DFT results

crystal; symmetry; system; functional; remark; refractive index; birefringence Δn; measured
NaI; Fm-3m; -; r2SCAN+rVV10; of the electrons alone, at long wavelengths; 1.79; 0.000; refractive index = 1.74 (at 1000 nm)
mullite-type BiMn₂O₅; -; -; revPBE; of the electrons alone, at long wavelengths; 3.03; 0.223; -
alpha-Al2O3; R-3c; -; r²SCAN; of the electrons alone, at long wavelengths; 1.75; 0.00877; refractive index = 1.76 (corundum, average value), size of the birefringence = 0.008 (sapphire, single crystal, at 1053 nm)
high-temperature monoclinic Bi₂MoO₆; -; -; PBE+D3; "D3 may have made this false; of the electrons alone, at long wavelengths"; 2.38; 0.0409; -
cubic boron arsenide; F-43m; -; GGA-PBE; of the electrons alone, at long wavelengths; 3.14; 0.000; refractive index = 3.04 (zincblende, at 908 nm)
cubic strontium fluoride; -; on the r2SCAN structure; GGA-PBEsol; on the structure from r²SCAN, of the electrons alone, at long wavelengths; 1.51; 0.000; refractive index = 1.442 (at 589 nm, 298 K)
thortveitite-type Mn2P2O7; C2/m; -; revPBE+D3; "D3 may have made this false; of the electrons alone, at long wavelengths"; 1.85; 0.0583; refractive index = 1.695 (at 589 nm)
yttrium iron garnet (YIG); -; on the r2SCAN+U structure; GGA-PBEsol; on the structure from r²SCAN+U, of the electrons alone, at long wavelengths; 3.16; 0.000; refractive index = 2.22 (single crystal, at 1153 nm)
BaTi4O9; Pmmn; -; GGA-PBEsol; of the electrons alone, at long wavelengths; 2.40; 0.0783; refractive index = 2.44 (orthorhombic, at 589 nm, greatest principal value)
bismuthinite (Bi2S3); Pnma; -; HSE; of the electrons alone, at long wavelengths; 3.16; 0.676; -
BaNiF4; Cmc21; -; GGA-PBEsol; of the electrons alone, at long wavelengths; 1.82; 0.281; -
ScF₃ (scandium fluoride); Pm-3m; -; revPBE+D3; of the electrons alone, at long wavelengths; 1.49; 0.000; refractive index = 1.401 (at 589 nm)